Cs2TeBr5Cl (I4mm) was studied in PBEsol (remark: doubtful), where its mh* (harmonic average over directions) equals 1.395 m₀.
Within PBE, an Al-for-Si substitution (AlSi) in Zr2SnSiO8 (I-4m2, #119) (1/4 substitution) is found to have a lattice constant a of 6.782 Å, a c-axis length of 6.535 Å, an average bond length at the dopant site (4 nearest neighbors) of 1.765 Å and a ΔV_atom/V_atom of 0.871 %.
ordered ZrS0.5Se1.5 (Cm, #8) was studied in r2SCAN+D3(BJ) (remark: doubtful), where its electron band mass equals 0.55 m₀.
Within PBEsol, the (111) surface plane of AuCu3-type lanthanum tristannide (10.9 Å thick film) is found to have a WF of 3.7 eV.
Within PBE+D3(BJ), SnNbVS6 (Cm, #8) is found to have a cell volume per atom of 19 Å^3/atom.
Within PBEsol, Ge2BiSbTeSe4 (Cm) (remark: doubtful: it includes the strain energy of another functional's geometry) is found to have an enthalpy of formation of -0.2 eV/atom.
Within PBE, a neutral Te vacancy (VTe) (next to 2 Sn and 1 Zr) in a sheet of ZrSnTe4 (supercell of 36 atoms) is found to have a density of states within about 0.4 eV of the Fermi energy of 0.401 states/eV per atom.
Within LDA, ordered Sn0.5Ge0.5Te (P4/mmm, #123) (remark: doubtful: it includes the strain energy of another functional's geometry) is found to have an enthalpy of formation of -0.2 eV/atom.